Formula & Symmetry & Case & Method & Remark & Result \\
\hline
baddeleyite (zirconia) & - & complex formed by Zr-site Ga and an O vacancy (Ga$_\text{Zr}$–V$_\text{O}$), charge -2, spin 1/2, on the O site with 3 Zr at a mean 2.09 Å, about C1 symmetry, nucleus: Zr with 6 O at 2.11 to 2.26 Å, with the most spin & DD-PBE0 on HSE06 geometries & not checked against measurements & quadrupolar coupling constant of ⁹¹Zr -48.9 MHz \\
HZO & Pc, monoclinic & complex formed by Hf-site Y and an interstitial H atom (Y$_\text{Hf}$–H$_\text{i}$), polar orthorhombic phase, Hf and Zr in alternate (001) planes, charge +1, spin 1/2, about C1 symmetry, nucleus: Zr with 7 O at 2.06 to 2.24 Å, 2.16 Å from the atom with the most spin & DD-PBE0 on HSE06 geometries & - & quadrupolar coupling constant of ⁹¹Zr 30.1 MHz; local spin population from Voronoi analysis -0.021 electrons \\